Calculated properties

Ta (space group Im-3m), in tension along [110], other stresses relaxed / RPBE (remark: the same calculation in r2SCAN missed its lab check; in r2SCAN an instability sets in before the peak) / ideal tensile strength (first peak of the true stress): 31.9 GPa
C (space group P63/mmc), graphitic structure, in tension along [2-1-10], other stresses relaxed / r²SCAN+rVV10 (remark: this method missed its lab check) / ideal tensile strength (first peak of the true stress): 121.2 GPa / ratio of the ideal strength to the Young's modulus: 0.113